Calculated properties

formula	space group	case	method	volume [Å³/atom]
ordered NaMg0.5Zn0.5Sb0.5As0.5	Pmm2, orthorhombic	-	PBEsol	23.8
Sn2AsS	R-3m, rhombohedral	ε_[11-20] = -2.4%, uniaxial	r2SCAN	23.7